DD-PBE0 run on substitutional Cl at the O site in low-density amorphous InGaZnO4 (ρ = 4.75 g/cm³) (remark: a learned potential made the glass; not checked against measurements; the sites that gave a value needn't be typical) finished: standard deviation over sites of the reaction energy of filling the O vacancy (from ½Cl2, charge 0 when empty and +1 when filled, Fermi level at the conduction band minimum) = 0.35 eV, standard deviation over sites of the reaction energy of filling the O vacancy (from ½Cl2, charge +2 when empty and +1 when filled, Fermi level at the conduction band minimum) = 0.82 eV